Simulation summary

crystal & space group & system & method & calculated lowest direct band-gap energy E_dir [eV] \\
\hline
YScAlN3 & P3m1 & - & PBEsol & 1.408 \\
beta-NaN3 & - & at 6 GPa & GW (G0W0 from PBE) & 7.989 \\